{"formula": "BaMg2Pb3S6", "sg": "C2/m", "xc": "RS-DDH", "calculated minimum direct energy gap [eV]": 1.837}
{"formula": "YSc2InN4", "sg": "Cmmm, orthorhombic", "case": "(001)-plane biaxial strain: +1%, cell clamped out of plane", "xc": "r²SCAN", "lowest zone-center optical phonon frequency (negative if imaginary) [cm⁻¹]": 114.2}
{"formula": "Hf2ZrS2Se4", "sg": "C2/m, monoclinic", "case": "(001) plane strained biaxially by -3%", "xc": "rev-vdW-DF2", "cell volume per atom [Å³ per atom]": 23}
{"formula": "Mg2LaTaSe6", "sg": "R-3", "xc": "GAM", "orientationally averaged effective hole mass (harmonic average) [mₑ]": 0.332, "modulus of rigidity (Hill average) [GPa]": 23.82, "polycrystalline Young's modulus (Hill) [GPa]": 60.76, "elastic modulus C11 [GPa]": 69.86, "elastic modulus C12 [GPa]": 27.44}
{"formula": "LuOsH6", "sg": "R-3m, rhombohedral", "xc": "r2SCAN+SOC", "DOS within ~0.2 eV of E_F [states/eV per atom]": 0.122, "maximum atom-resolved spin moment [Bohr magnetons]": 0.767, "maximum on-site orbital magnetic moment (absolute value) [Bohr magnetons]": 0.010}
{"formula": "Ga4BAs5", "sg": "I-4m2, tetragonal", "case": "uniaxial strain ε = +1% along [100]", "xc": "HSE06", "lowest zone-center optical phonon frequency (negative if imaginary) [cm⁻¹]": 65.38}
{"formula": "Co7Ge", "sg": "Fm-3m, cubic", "xc": "r²SCAN", "magnetization M [Bohr magnetons per atom]": 1.5}
{"formula": "La2CCl", "sg": "R-3m", "xc": "PBEsol", "DOS within ~0.2 eV of E_F [states/eV per atom]": 0.390, "Fermi velocity averaged over the Fermi surface [10⁵ m/s]": 4.975, "ħω_p (directional average) [eV]": 3.623, "Drude plasma frequency for light polarized in the basal plane [eV]": 4.204, "ħω_p,c [eV]": 2.007, "orientation-averaged ρλ product [10⁻¹⁶ Ω m²]": 20.58}
{"formula": "B27 titanium monosilicide", "case": "(001) plane strained biaxially by -1%", "xc": "optB86b-vdW", "calculated bandgap [eV]": 0.0, "experiment": "unstrained TiSi (Pnma): band gap 0 eV (metallic, no gap)"}
{"formula": "MgCd4Se2Te3", "sg": "R3m, rhombohedral", "xc": "r²SCAN", "orientationally averaged effective hole mass (harmonic average) [mₑ]": 0.312}
{"formula": "Ca6Mg2O", "sg": "Fm-3m, cubic", "xc": "PET-OMAD-S (machine-learned potential)", "cell volume per atom [Å³ per atom]": 29}
{"formula": "ZnTe", "sg": "P-3m1", "xc": "MS1", "calculated bandgap [eV]": 1.0, "experiment": "ZnTe (phase not stated): band gap 2.26 eV (300 K, direct; zincblende and wurtzite not distinguished)"}